{"formula": "the reaction N2H4* → 2 NH2* on Mo(110) precovered with 5.3 Cl per nm²", "case": "1.12 nm² cell", "xc": "harmonic transition-state theory on r2SCAN+rVV10//rev-vdW-DF2", "remark": "the same calculation in rev-vdW-DF2 missed its lab check on clean surfaces' barriers; the layer rearranges into a higher form than its reference, and a lower one may exist", "log10 of the forward rate constant in s⁻¹ at 200 °C": 10.2, "log10 of the forward rate constant in s⁻¹ at 300 °C": 10.7, "log10 of the forward rate constant in s⁻¹ at 400 °C": 11.1, "log10 of the backward rate constant in site⁻¹ s⁻¹ at 300 °C and unit coverages": -10.9}